AMSET in r²SCAN with spin-orbit coupling run on silver thulium telluride AgTmTe2 (space group P-3m1, No. 164) finished: p-type Seebeck coefficient S (10¹⁹ cm⁻³, 300 K, AMSET) = 140 uV/K
AMSET in r²SCAN with spin-orbit coupling run on sodium bismuth telluride NaBiTe2 (space group R-3m, No. 166), temperature: 300, carriers: holes, doping: 19 finished: p-type Seebeck coefficient S (10¹⁹ cm⁻³, 300 K, AMSET) = 501 uV/K
AMSET (r²SCAN's bands fitted to HSE06's, with spin-orbit coupling) run on Na3 S3 Sb1 (space group P2_13, No. 198) finished: p-type Seebeck coefficient S (10¹⁹ cm⁻³, 300 K, AMSET) = 567 uV/K, Fröhlich scattering rate for holes in the pristine material at 300 K = 246.6 per ps, relative contribution of polar optical phonons to hole scattering in the pure crystal at 300 K = 90 %
AMSET in r²SCAN with spin-orbit coupling run on Be1 Cd1 Ge1 Se4 (space group I-4, No. 82), temperature: 300, carriers: holes, doping: 19 finished: p-type Seebeck coefficient S (10¹⁹ cm⁻³, 300 K, AMSET) = 358 uV/K
AMSET (r²SCAN's bands fitted to HSE06's, with spin-orbit coupling) run on pre-perovskite PbTiO3 (space group I4/m), temperature: 300, bands: hse06, carriers: holes, doping: 19 finished: p-type Seebeck coefficient S (10¹⁹ cm⁻³, 300 K, AMSET) = 255 uV/K, (S²σ)_max for hole doping (AMSET, T = 300 K) = 5.0 μW/(cm K²), peak p-type ZT at 300 K with an assumed lattice thermal conductivity = 0.12
AMSET (r²SCAN's bands fitted to HSE06's, with spin-orbit coupling) run on sodium niobium oxide NaNbO2 (space group P6_3/mmc, No. 194), temperature: 300, bands: hse06, carriers: holes, doping: 19 finished: p-type Seebeck coefficient S (10¹⁹ cm⁻³, 300 K, AMSET) = 243 uV/K
AMSET (r²SCAN's bands fitted to HSE06's, with spin-orbit coupling) run on potassium niobium nitride KNbN2 (space group I-42d, No. 122), temperature: 300, bands: hse06, carriers: holes, doping: 19 finished: p-type Seebeck coefficient S (10¹⁹ cm⁻³, 300 K, AMSET) = 341 uV/K
AMSET in r²SCAN with spin-orbit coupling run on NaSbTe2 (space group R-3m), temperature: 300, carriers: holes, doping: 19 finished: p-type Seebeck coefficient S (10¹⁹ cm⁻³, 300 K, AMSET) = 489 uV/K